Calculated properties

* a-In–Ga–Zn–O with cation ratio In:Ga:Zn = 1:1:2, Ga atom (bonded to 4 O; 3.84 Å from the defect) at an O vacancy (charge 0; the missing O was bonded to 1 In and 2 Zn; nearest metals In at 1.8 Å, Zn at 1.8 Å, Zn at 2.2 Å, Zn at 2.8 Å and In at 3.4 Å): r²SCAN (remark: not checked against measurements; a learned potential made the glass; with the core hole its sign may differ) Ga 1s binding energy shift without final-state effects, relative to the Ga average in the defect-free film -0.33 eV, Ga 1s BE shift (initial state only, same atom, defective minus pristine) -0.09 eV
* W₅Si₃ (pentatungsten trisilicide) (space group I4/mcm): GGA-PBEsol (remark: not checked against measurements) Schottky formation energy per f.u. (isolated vacancies) 5.56 eV, energy to form two complementary antisites, unbound and far apart 2.09 eV, EFP(W) for a non-interacting vacancy and interstitial 6.49 eV, EFP(Si) for a non-interacting vacancy and interstitial 6.10 eV
* α-Al₂O₃(0001)-supported Mg_5 cluster (bare support), lowest flat-lying form: r2SCAN+rVV10 r_min(Mg-Mg) within the cluster 3.22 angstrom, distance to the nearest surface O atom 2.02 angstrom, cluster net charge from Bader analysis 6.82 e, net Hirshfeld spin moment of the cluster 0.0 Bohr magnetons, cluster/support interaction energy with the isolated cluster kept at its adsorbed geometry (positive for attraction) 8.40 eV
* am-In₂O₃, O atom (neighbours In at 2.16 Å (which has 5 O), In at 2.20 Å (5 O), In at 2.22 Å (5 O), In at 2.28 Å (6 O); 2.6 Å from the defect) at an O vacancy (charge +2; the missing O was bonded to 3 In; nearest metals In at 2.2 Å, In at 2.6 Å, In at 2.7 Å, In at 3.4 Å and In at 3.7 Å): r2SCAN ΔSCF (remark: not checked against measurements; a learned potential made the glass; includes a lasting rearrangement of the glass; without the cell's charged background, about 0.2 eV higher per unit of positive charge) XPS chemical shift ΔEb of the O 1s level relative to its mean in the defect-free film 0.83 eV
* reaction Mo((CH3)3CN)* → Mo(CH3C(CH2)(CH3)N)* + H* on Mo(110): optB88-vdW//rev-vdW-DF2 (remark: the same calculation in rev-vdW-DF2 missed its lab check; a bond is so stretched that an adsorbate may be little more than its pieces; a ligand is bound by another atom than usual; the barrier may be too low, as DFT didn't follow the whole path) activation barrier relative to the adsorbed reactant 0.83 eV
* underdense amorphous InGaZnO₄ of density 5.53 g/cm³, Zn atom (bonded to 4 O; 2.43 Å from the defect) at interstitial H (charge -1; as a hydroxyl; nearest metals Ga at 2.2 Å, Zn at 2.4 Å, In at 2.7 Å, Ga at 2.8 Å and Zn at 2.9 Å): r²SCAN (remark: not checked against measurements; a learned potential made the glass; metals trap two of the electrons, and in HSE06 such forms are almost never as stable as charge +1; includes a lasting rearrangement of the glass; without the cell's charged background, about 0.2 eV higher per unit of positive charge; with the core hole its sign may differ) Zn 1s binding energy shift without final-state effects, relative to the Zn average in the defect-free film -0.06 eV, Zn 1s BE shift (initial state only, same atom, defective minus pristine) -0.04 eV
* a Ge dangling bond (backed by three Ge) near the interface of nitrided GeO2 on Ge(001), 0.9 Å into the Ge from interface 2: TASK (remark: one site in one model; shallow levels aren't counted) defect charge stable across the Ge bandgap -1 e
* rearranged form of bare C54-TiSi2(001), after adsorbing 5.1 H per nm², reaction 1/2 H2(g) → H(surface), 1.57 nm² cell: r2SCAN+rVV10 (remark: not checked against measurements) cumulative average reaction energy up to this coverage, starting from zero -0.21 eV, mean ΔE_rxn from 3.8 nm⁻² up to this coverage -0.18 eV